Simulation summary

crystal; system; functional; remark; maximum Cu-O bond length within the adsorbate [Å]
Cu(acac)2 adsorbed on Al-terminated θ-CuAl2(001) precovered with 2.7 CH3CH(CH2)CH3 per nm²; 1.83 nm² cell, acac: acetylacetonate; rev-vdW-DF2; "the surface itself rearranges; it may split as it lands; the search may have missed a lower arrangement of the layer"; 2.22